At the rev-vdW-DF2 level, the surface reaction Mo(C2H5)F_ads → MoF_ads + C2H5_ads over Mo(110) shows a stretched Mo-C bond length in the TS geometry (bond breaking) of 3.19 angstrom, a ν_imag of the transition state (magnitude, slab frozen) of 44 cm^-1, a Bader charge on the adsorbate in the transition state (net) of -0.56 e and a zero-point energy contribution to the forward activation barrier of -0.02 eV.